According to r2SCAN-D4/SMD//B3LYP-D4, aqueous-phase Si–O bond scission in the SiO2 cluster model Si(OSiH3)(OH)2-OH by HF in the presence of H3PO4 (3 further explicit waters, etchant at 1 mol/L, its parts already together, associative path) (remark: this method missed its lab check; the change with temperature is unreliable) has a log10 of the Eyring rate per bond in s⁻¹ (80 °C, 1 mol/L of preassociated etchant) of 4.2 and a log10 of the Eyring rate per bond in s⁻¹ (160 °C, 1 mol/L of preassociated etchant) of 3.6. According to ωB97M-V/C-PCM//B3LYP-D4, Si–Si acid hydrolysis of SiF3-SiH3 (silicon cluster model, aqueous, with H3O⁺) (3 further explicit waters, etchant at 1 mol/L, associative path) (remark: this method missed its lab check; the change with temperature is unreliable; probably too high, as the hydronium must stay beside the bond) has a log10 of the Eyring rate per bond in s⁻¹ (80 °C, 1 mol/L of etchant) of -18.9 and a log10 of the Eyring rate per bond in s⁻¹ (160 °C, 1 mol/L of etchant) of -14.9. At the ωB97M-V/C-PCM//B3LYP-D4 level, HF2⁻-mediated Si-Si bond rupture of SiF3-SiH2PH2 in aqueous solution, a cluster model of n-type (P-doped) Si (3 further explicit waters, etchant at 1 mol/L, associative path) (remark: this method missed its lab check; the change with temperature is unreliable) shows a log10 of the Eyring rate per bond in s⁻¹ (80 °C, 1 mol/L of etchant) of 3.8. At the ωB97M-V/C-PCM//B3LYP-D4 level, the aqueous oxidation of the Si-As bond of SiF3-AsH2 (a cluster model of arsenic-doped silicon) by peracetic acid (3 further explicit waters, etchant at 1 mol/L, multistep oxidation) (remark: this method missed its lab check; the change with temperature is unreliable) shows a log10 of the Eyring rate per bond in s⁻¹ (80 °C, 1 mol/L of etchant) of 0.3. At the ωB97M-V/C-PCM//B3LYP-D4 level, Si(SiH3)2F-SiH3 + OH⁻ + N(CH3)4⁺ (aqueous Si–Si cleavage, Si cluster model) (3 further explicit waters, etchant at 1 mol/L, its parts already together, associative path) (remark: this method missed its lab check; the change with temperature is unreliable) shows a log10 of the Eyring rate per bond in s⁻¹ (80 °C, 1 mol/L of preassociated etchant) of 9.1. According to ωB97M-V/C-PCM//B3LYP-D4, the aqueous cleavage of the Ta-N bond of TaO(OH)2-NHTaO(OH)2 (a cluster model of the oxidised surface of a nitride of Ta) by HCl (3 further explicit waters, etchant at 1 mol/L, its parts already together, a path on which the metal first binds the new group) (remark: this method missed its lab check; the change with temperature is unreliable; the metal has fewer neighbors than in many solids, so may react far more easily than its film; the metal may hold too few waters; ωB97M-V's barriers on metals are below measured ones; forms with a further bridge, which can be much lower, were left out) has a log10 of the Eyring rate per bond in s⁻¹ (80 °C, 1 mol/L of preassociated etchant) of 4.5. At the r2SCAN-D4/SMD//B3LYP-D4 level, the aqueous cleavage of the Si-N bond of Si(NHSiH3)(OH)2-NHSiH3 (a cluster model of silicon nitride) by HF with HCl (3 further explicit waters, etchant at 1 mol/L, its parts already together, associative path) (remark: this method missed its lab check; the change with temperature is unreliable; ωB97M-V's Si-N barriers are far below those from measured etch rates) shows a log10 of the Eyring rate per bond in s⁻¹ (80 °C, 1 mol/L of preassociated etchant) of 7.5. At the ωB97M-V/C-PCM//B3LYP-D4 level, the aqueous cleavage of the Si-O bond of Si(OH)-O at a bridgehead of the cage Si(OSiH2O)3SiH (a cluster model of SiO2) by water (helped by H3PO4) (3 further explicit waters, etchant at 1 mol/L, associative path) (remark: this method missed its lab check; the change with temperature is unreliable) shows a log10 of the Eyring rate per bond in s⁻¹ (80 °C, 1 mol/L of etchant) of -4.5 and a log10 of the Eyring rate per bond in s⁻¹ (160 °C, 1 mol/L of etchant) of -3.5. According to r2SCAN-D4/SMD//B3LYP-D4, the breaking of the Hf-O bond in a cluster model of HfO2, HfF3-OHf(OH)3, on reaction with HCl in the aqueous phase (3 further explicit waters, etchant at 1 mol/L, its parts already together, a path on which the metal first binds the new group) (remark: this method missed its lab check; the change with temperature is unreliable; the metal has fewer neighbors than in many solids, so may react far more easily than its film; the metal may hold too few waters; ωB97M-V's barriers on metals are below measured ones; forms with a further bridge, which can be much lower, were left out) has a log10 of the Eyring rate per bond in s⁻¹ (80 °C, 1 mol/L of preassociated etchant) of 3.9. According to ωB97M-V/C-PCM//B3LYP-D4, H3O⁺-assisted hydrolysis of Si(OH)F2–OSiH3 (a cluster mimicking SiO2) at the Si–O bond in water (4 further explicit waters, etchant at 1 mol/L, associative path) (remark: this method missed its lab check; the change with temperature is unreliable; probably too high, as the hydronium must stay beside the bond) has a log10 of the Eyring rate per bond in s⁻¹ (80 °C, 1 mol/L of etchant) of 1.0 and a log10 of the Eyring rate per bond in s⁻¹ (160 °C, 1 mol/L of etchant) of 1.3. According to ωB97M-V/C-PCM//B3LYP-D4, the aqueous cleavage of the Si-Sb bond of SiH2(OH)-SbH2 (a cluster model of antimony-doped silicon) by water (helped by NH3) (3 further explicit waters, etchant at 1 mol/L, associative path) (remark: this method missed its lab check; the change with temperature is unreliable) has a log10 of the Eyring rate per bond in s⁻¹ (80 °C, 1 mol/L of etchant) of 3.9. At the LC-ωPBE-D3(BJ)/SMD//B3LYP-D4 level, Ge-Si bond breaking by HF2⁻(aq) in SiGe modeled as a GeH2(SiH3)-SiH3 cluster (no further explicit waters, etchant at 1 mol/L, direct path with no adduct) (remark: this method missed its lab check; the change with temperature is unreliable; with so few waters the barrier may be far off; ωB97M-V's barriers for Ge and SiGe are far above those from measured etch rates) shows a log10 of the Eyring rate per bond in s⁻¹ (80 °C, 1 mol/L of etchant) of -10.9. At the ωB97M-V/SMD//B3LYP-D4 level, the aqueous cleavage of the Sc-O bond of Sc(OH)F(H2O)-OSc(OH)2(H2O) (a cluster model of Sc2O3) by HF2⁻ (3 further explicit waters, etchant at 1 mol/L, a path on which the metal first binds the new group) (remark: this method missed its lab check; the metal has fewer neighbors than in many solids, so may react far more easily than its film; the metal may hold too few waters; ωB97M-V's barriers on metals are below measured ones; forms with a further bridge, which can be much lower, were left out) shows a log10 of the Eyring rate per bond in s⁻¹ (25 °C, 1 mol/L of etchant) of 3.5. At the r2SCAN-D4/SMD//B3LYP-D4 level, the breaking of the Hf-O bond in a cluster model of HfO2, HfF3-OHf(OH)3, on reaction with HF in the aqueous phase (3 further explicit waters, etchant at 1 mol/L, a path on which the metal first binds the new group) (remark: this method missed its lab check; the change with temperature is unreliable; the metal has fewer neighbors than in many solids, so may react far more easily than its film; the metal may hold too few waters; ωB97M-V's barriers on metals are below measured ones; forms with a further bridge, which can be much lower, were left out) shows a log10 of the Eyring rate per bond in s⁻¹ (80 °C, 1 mol/L of etchant) of 4.0. At the ωB97M-V/C-PCM//B3LYP-D4 level, the aqueous reaction Si(NH2)3-NHSi(OH)3 + HF + H3O⁺ (Si–N cleavage, silicon nitride cluster model) (3 further explicit waters, etchant at 1 mol/L, its parts already together, associative path) (remark: this method missed its lab check; the change with temperature is unreliable; probably overstates the barrier, as another protonated group would leave first; ωB97M-V's Si-N barriers are far below those from measured etch rates) shows a log10 of the Eyring rate per bond in s⁻¹ (80 °C, 1 mol/L of preassociated etchant) of 2.6. According to r2SCAN-D4/SMD//B3LYP-D4, Si–Si cleavage through H3PO4-assisted water attack on SiHF2-SiH3 (a molecular model of silicon) in aqueous solution (3 further explicit waters, etchant at 1 mol/L, associative path) (remark: this method missed its lab check; the change with temperature is unreliable) has a log10 of the Eyring rate per bond in s⁻¹ (80 °C, 1 mol/L of etchant) of -1.9 and a log10 of the Eyring rate per bond in s⁻¹ (160 °C, 1 mol/L of etchant) of -1.1. According to DLPNO-CCSD(T)/CBS//B3LYP-D4 plus ωB97M-V/SMD solvation, the aqueous cleavage of the Ge-F bond of Ge(OH)3-F by F⁻ (3 further explicit waters, etchant at 1 mol/L, associative path) (remark: this method missed its lab check; the change with temperature is unreliable) has a log10 of the Eyring rate per bond in s⁻¹ (80 °C, 1 mol/L of etchant) of 7.2. At the r2SCAN-D4/SMD//B3LYP-D4 level, Si-O bond breaking by OH⁻(aq) in SiO2 modeled as a Si(OH)F2-OSiH3 cluster (4 further explicit waters, etchant at 1 mol/L, associative path) (remark: this method missed its lab check; the change with temperature is unreliable) shows a log10 of the Eyring rate per bond in s⁻¹ (80 °C, 1 mol/L of etchant) of 4.9. At the PBE0-D3(BJ)/SMD//B3LYP-D4 level, the reaction of HF2⁻(aq) with the low-k SiOCH model cluster Si(CH3)F2-OSiH3 that cleaves the Si–O bond (3 further explicit waters, etchant at 1 mol/L, associative path) (remark: this method missed its lab check; the change with temperature is unreliable; the vibrations don't confirm a saddle) shows a log10 of the Eyring rate per bond in s⁻¹ (80 °C, 1 mol/L of etchant) of 2.9. At the LC-ωPBE-D3(BJ)/SMD//B3LYP-D4 level, the aqueous cleavage of the Si-Br bond of Si(SiH3)3-Br (a cluster model of silicon after a halogen's etch) by HF2⁻ (3 further explicit waters, etchant at 1 mol/L, associative path) (remark: this method missed its lab check; the change with temperature is unreliable; rough, as its top isn't a saddle) shows a log10 of the Eyring rate per bond in s⁻¹ (80 °C, 1 mol/L of etchant) of 7.7. At the LC-ωPBE-D3(BJ)/SMD//B3LYP-D4 level, the Si-O bond-breaking step in wet etching of Al silicate by aqueous HF2⁻ (cluster model Si(OH)3-OAl(OH)2(H2O)) (3 further explicit waters, etchant at 1 mol/L, associative path) (remark: this method missed its lab check; the change with temperature is unreliable; the metal has fewer neighbors than in many solids, so may react far more easily than its film; the metal may hold too few waters; forms with a further bridge, which can be much lower, were left out) shows a log10 of the Eyring rate per bond in s⁻¹ (80 °C, 1 mol/L of etchant) of 4.1. According to PBE0-D3(BJ)/SMD//B3LYP-D4, Si-Si bond cleavage in SiH(SiH3)2-SiH3 (a cluster model of silicon) by F⁻ in aqueous solution (2 further explicit waters, etchant at 1 mol/L, associative path) (remark: this method missed its lab check; the change with temperature is unreliable) has a log10 of the Eyring rate per bond in s⁻¹ (80 °C, 1 mol/L of etchant) of -4.5. According to ωB97M-V/C-PCM//B3LYP-D4, Si–O bond cleavage in Si(OH)3-OSn(OH)3 (tin silicate cluster model) by H3PO4 in aqueous solution (3 further explicit waters, etchant at 1 mol/L, associative path) (remark: this method missed its lab check; the change with temperature is unreliable; the metal has fewer neighbors than in many solids, so may react far more easily than its film; the metal may hold too few waters; forms with a further bridge, which can be much lower, were left out) has a log10 of the Eyring rate per bond in s⁻¹ (80 °C, 1 mol/L of etchant) of 3.5 and a log10 of the Eyring rate per bond in s⁻¹ (160 °C, 1 mol/L of etchant) of 5.1. According to DLPNO-CCSD(T)/CBS//B3LYP-D4 plus ωB97M-V/SMD solvation, the aqueous oxidation of the Si-B bond of SiH2(OH)-BH3⁻ (a cluster model of boron-doped silicon) by H2O2 with F⁻ (3 further explicit waters, etchant at 1 mol/L, its parts already together, one-step oxidation) (remark: this method missed its lab check; the change with temperature is unreliable; continuum solvation is poor at so high a charge) has a log10 of the Eyring rate per bond in s⁻¹ (80 °C, 1 mol/L of preassociated etchant) of -8.3.